Crystal; Symmetry; Case; Method; Remark; Result
ordered Hf0.75Ti0.25SSe; -; niobium on the hafnium site (site 2 of 3) in a sheet, substitution level 1/9; HSE06 hybrid DFT; -; ionization potential 5.83 eV
Pd6CuAg3Sb2; Cm; -; PET-OMAD-S (machine-learned potential); -; bulk modulus B0 144 GPa
(001)-oriented orthorhombic Y6Rh5Ga surface; Immm; 14.5 Å slab; N12; -; E_vac − EF 3.06 eV
monoclinic ordered GaTe0.375Se0.625; Pm; neutral copper in an interstitial position, 32-atom simulation cell, with respect to the elemental phases; r²SCAN+rVV10+SOC; doubtful: it includes the strain energy of another functional's geometry; energy of formation 1.84 eV